{"compound": "Sn(SeO4)2", "space_group": "C2/c", "system": "temperature: 300", "method": "HSE06+D3", "HSE06 lattice thermal conductivity κ_lat in the c direction at 300 K from the phonon Boltzmann equation [W/mK]": 3.67}
{"compound": "ordered Mg0.2Hg0.8Te", "space_group": "I-4", "system": "temperature: 300", "method": "HSE", "HSE06 lattice thermal conductivity κ_lat in the c direction at 300 K from the phonon Boltzmann equation [W/mK]": 0.88}
{"compound": "ZnIn2SnO6", "space_group": "Ibca", "system": "temperature: 300", "method": "HSE", "HSE06 lattice thermal conductivity κ_lat in the c direction at 300 K from the phonon Boltzmann equation [W/mK]": 5.34}
{"compound": "MgZnTe2", "space_group": "P-4m2", "system": "temperature: 300", "method": "HSE", "HSE06 lattice thermal conductivity κ_lat in the c direction at 300 K from the phonon Boltzmann equation [W/mK]": 10.64}